DFT results

At the LAK on r²SCAN geometries level, an O atom (bonded to 1 In, 1 Ga and 1 Zn; 2.38 Å from the defect) at an O vacancy (charge 0; the missing O was bonded to 2 In and 2 Ga; nearest metals Ga at 1.7 Å, In at 1.8 Å, In at 2.4 Å, Ga at 2.5 Å and In at 3.3 Å) in reduced-density amorphous InGaZnO$_4$ (ρ = 5.53 g cm⁻³) (remark: such values missed their lab check; a learned potential made the glass) shows a ¹⁷O C_Q of 5.17 MHz.